crystal; space group; system; theory; result
Zn₃Sr₂Ge; R3̄m, rhombohedral; -; optB88-vdW; density of states within about 0.2 eV of the Fermi energy 0.555 states/eV per atom
GaAuSrBa; R3m, rhombohedral; using the BaSrIrGa cell parameters; GGA-PBEsol; "density of states within about 0.2 eV of the Fermi energy 0.896 states/eV per atom; mean Fermi velocity ⟨vF⟩ 2.723 10⁵ m/s; orientationally averaged unscreened plasma frequency 2.599 eV; Drude ħω_p (ab-plane component) 2.858 eV; orientation-averaged ρλ product 26.11 10⁻¹⁶ Ω m²; basal-plane resistivity scaling figure of merit (ρ0λ) 23.34 10⁻¹⁶ Ω m²"
Mo2Ge; I4/mmm; -; HSE; "density of states within about 0.2 eV of the Fermi energy 0.469 states/eV per atom; mean Fermi velocity ⟨vF⟩ 5.728 10⁵ m/s"
LiMoOsAl; F-43m; +1.2% biaxial strain in the (001) plane; HSE; "density of states within about 0.2 eV of the Fermi energy 0.052 states/eV per atom; ΔE vs. the undeformed cell 3.504 meV per atom; mean in-plane normal stress in the tension-positive convention 3.498 GPa"
delafossite CoPdO₂; R3̄m, rhombohedral; -0.8% biaxial strain parallel to (101̄0); r2SCAN+SOC; "density of states within about 0.2 eV of the Fermi energy 0.117 states/eV per atom; ΔE vs. the undeformed cell 2.024 meV per atom; mean in-plane normal stress in the tension-positive convention -4.068 GPa"
epsilon1-Cu₃Ge; -; -; vdW-DF-cx; density of states within about 0.2 eV of the Fermi energy 0.280 states/eV per atom
Ag₄Si; Cmmm, orthorhombic; -; DFT-LDA; density of states within about 0.2 eV of the Fermi energy 0.323 states/eV per atom
AlTi₃; Pm3̄m, cubic; using the Ti₃In cell parameters; revTPSS; density of states within about 0.2 eV of the Fermi energy 1.080 states/eV per atom
Zr2Mo3Ir; R-3m; -; HSE; density of states within about 0.2 eV of the Fermi energy 0.617 states/eV per atom
NiAs-type SnPt; -; -; HISS; "density of states within about 0.2 eV of the Fermi energy 0.282 states/eV per atom; mean Fermi velocity ⟨vF⟩ 13.39 10⁵ m/s"
AgAu₂Nb; P4/mmm, tetragonal; -; r²SCAN; "density of states within about 0.2 eV of the Fermi energy 0.599 states/eV per atom; mean Fermi velocity ⟨vF⟩ 5.491 10⁵ m/s; orientationally averaged unscreened plasma frequency 6.290 eV; Drude ħω_p (ab-plane component) 6.922 eV; free-carrier plasma energy in the c direction 4.782 eV; orientation-averaged ρλ product 8.905 10⁻¹⁶ Ω m²"
PdTiGe; P6̄2m, hexagonal; +1.2% biaxial strain parallel to (0001); GGA-PBEsol; "density of states within about 0.2 eV of the Fermi energy 0.491 states/eV per atom; ΔE vs. the undeformed cell 1.989 meV per atom; mean in-plane normal stress in the tension-positive convention 1.953 GPa"
Ga3SbN3As; P3m1; -; r²SCAN; density of states within about 0.2 eV of the Fermi energy 0.219 states/eV per atom
Cu2AuIn; P4/mmm; -; AM05; "density of states within about 0.2 eV of the Fermi energy 0.263 states/eV per atom; mean Fermi velocity ⟨vF⟩ 11.59 10⁵ m/s"
Al₂Co₂Ge; P3̄m1, trigonal; -; DFT-LDA; density of states within about 0.2 eV of the Fermi energy 0.623 states/eV per atom
YPd6Ga; P4/mmm; -; HSE; density of states within about 0.2 eV of the Fermi energy 0.402 states/eV per atom